Computed values

compound, space group, system, functional, remark, result
In5N2As3, "Imm2, no. 44", "Sn at the As position (site 1 of 2), 1 in 9", MS-PBEl, -, density of states within about 0.4 eV of the Fermi level 0.105 states/eV per atom
Al8Co7Ti, "I4/mmm, no. 139", close pair, BEEF-vdW, -, density of states within about 0.4 eV of the Fermi level 0.628 states/eV per atom
Ti3GaC, R-3m, -, r²SCAN+SOC, -, density of states within about 0.4 eV of the Fermi level 0.635 states/eV per atom
Al5Co4V, "P4/mmm, no. 123", -, MS-B86bl, -, density of states within about 0.4 eV of the Fermi level 0.459 states/eV per atom
Zn2AuTi, "Fm-3m, no. 225", "neutral Zn vacancy defect, 32-atom cell", BLYP, -, density of states within about 0.4 eV of the Fermi level 0.752 states/eV per atom
D022 Pd3Ta, "I4/mmm, no. 139", "vanadium at the Pd position (site 1 of 2), 1 in 27", TASK, -, density of states within about 0.4 eV of the Fermi level 0.391 states/eV per atom; spin polarisation near the Fermi level 11.28 %; net spin moment of the cell 4.375 μB; largest spin moment on one atom 2.636 μB
Ni4IrCa2Sb3, "C222, no. 21", "Fe at the Ni position (site 3 of 3), 1 in 12", r²SCAN+rVV10, -, density of states within about 0.4 eV of the Fermi level 0.699 states/eV per atom; spin polarisation near the Fermi level -5.64 %; net spin moment of the cell 5.353 μB; largest spin moment on one atom 2.753 μB
Sn2InMg7, "I4/mmm, no. 139", -, MS-PBEl, -, density of states within about 0.4 eV of the Fermi level 0.267 states/eV per atom
W2VSnS8, Cm, "Cr substituting for W (site 1 of 2), 1 in 4", rVV10, doubtful, density of states within about 0.4 eV of the Fermi level 0.428 states/eV per atom; spin polarisation near the Fermi level 9.49 %; net spin moment of the cell 0.166 μB; largest spin moment on one atom 1.529 μB
AlB2-type CrB2, P6/mmm, "Al substituting for Cr, 25% Al", optPBE-vdW, -, density of states within about 0.4 eV of the Fermi level 0.477 states/eV per atom; spin polarisation near the Fermi level 26.85 %; net spin moment of the cell 3.791 μB; largest spin moment on one atom 1.291 μB
Al2Ga8Zn, "Cmmm, no. 65", -, r²SCAN+rVV10, -, density of states within about 0.4 eV of the Fermi level 0.355 states/eV per atom
W2Nb2Ti3N7, "P3m1, no. 156", -, rVV10, -, density of states within about 0.4 eV of the Fermi level 0.379 states/eV per atom